Task: estimate the rev-vdW-DF2 result for SiCl2 adsorbed on bare Ir(111) (coverage 0.98 per nm², intact) (remark: at best metastable, as a reacted form is lower in r2SCAN+rVV10).
Answer: shortest adsorbate–surface Si–Ir distance 2.32 Å

Q: What does rev-vdW-DF2 give for SiClF adsorbed at the (011) face of IrSi with Si termination (axis convention b < a < c)?
A: The shortest Si-Ir distance (adsorbate Si, surface Ir) is 2.33 Å, the fluorine–silicon bond length in the adsorbate is 1.61 Å and the silicon–chlorine bond length in the adsorbate is 2.09 Å.